Within DD-PBE0 on HSE06 geometries, a Mg–Mg defect pair (Mg_Ga–Mg_Ga) in zinc-blende GaP in F4̄3m, #216 (charge -1, spin 1/2, about C2v symmetry, nucleus: P with 2 Ga at 2.30 to 2.31 Å and 2 Mg at 2.49 to 2.50 Å, with the most spin) (remark: probably depends on the cell's size; the isotropic part lacks core polarization) is found to have an A_iso(³¹P) of 33.3 MHz and a dipolar ³¹P hyperfine coupling T (A∥ = A_iso + 2T) of 98.2 MHz.
Within DD-PBE0 on HSE06 geometries, N on P's site next to O on P's site in zinc-blende InP in F-43m (charge 0, spin 1/2, about Cs symmetry, nucleus: P with 4 In at 2.56 Å, 6.55 Å from the atom with the most spin, mean of 2 alike) (remark: the isotropic part lacks core polarization) is found to have an A_iso(³¹P) of 36.2 MHz and a dipolar ³¹P hyperfine coupling T (A∥ = A_iso + 2T) of 3.80 MHz.